NiO, two-dimensional structure, biaxially strained in plane by +2% by GGA-PBE → degree of spin polarisation around EF -50.66 %, largest on-site spin moment 0.955 μ_B, strain energy per atom 16.41 meV atom⁻¹, avg. in-plane σ2D (tension > 0) 3.431 N/m
RhCu (P63/mmc) by GGA-PBE (remark: doubtful) → degree of spin polarisation around EF -15.96 %, largest on-site spin moment 0.225 μ_B
O6Pb2RuTi (P4/mmm) by GGA-PBEsol (remark: doubtful) → degree of spin polarisation around EF 7.12 %, largest on-site spin moment 0.097 μ_B
HfO4V (Pmc21), +1% [001] uniaxial strain by LDA (remark: doubtful) → degree of spin polarisation around EF 47.84 %